Calculated properties

Calculations on a sheet of BN (space group P-6m2) (3 layers) with PBE yield an E_vac − E_CBM of 1.3 eV. Measurements on BN (cubic, F-43m) find an electron affinity of -0.3 eV. Calculations on hexagonal NbGe2 (space group No. 180) with PBE yield a bulk modulus B0 of 143 GPa.